Crystal	Symmetry	Case	Theory	Remark	Result
CsHoK2O8P2	P-3m1, no. 164	interstitial H atom (H_i), growth conditions giving the lowest defect formation energy	r2SCAN with HSE06 band edges	-	defect formation energy of the +1 charge state for EF at the valence band edge -2.07 eV; defect formation energy of the 0 charge state for EF at the valence band edge 3.28 eV; defect formation energy of the -1 charge state for EF at the valence band edge 7.29 eV
BaCl6Pt	C2/c, no. 15	vacancy on the Cl sublattice (V_Cl), on the 8f position with (x, y, z) = (0.02, 0.19, 0.95)	r2SCAN+rVV10 with HSE06 band edges	-	unpaired-electron count n_unp at a net charge of +1 0.00; unpaired-electron count n_unp at a net charge of 0 1; unpaired-electron count n_unp at a net charge of -1 0.00
Co2PdSe12Ta4	C2/m, no. 12	neutral vacancy on the Se sublattice (V_Se), 4i site at (0.18, 0, 0.76), Se-rich conditions	r2SCAN+rVV10	-	defect formation enthalpy ΔHf 2.4 eV
rhombohedral BaO3Ti	-	interstitial H atom (H_i)	r2SCAN with HSE06 band edges	further charges may be stable	unpaired-electron count n_unp at a net charge of +1 0.00; unpaired-electron count n_unp at a net charge of 0 1